DFT results

Si vacancy near the SiO$_{2}$-covered polar faces of 4H-SiC, 6.4 Å beneath the SiO$_{2}$-covered (000$\bar{1}$) C face of 4H-SiC, interface 2, site coordinated to 4 C / HSE06 (remark: one site in one model; this method missed its lab check) / Fermi contact term of the C$\bar{1}$3 hyperfine interaction on the highest-spin-density atom, charge state -3: 125.7 MHz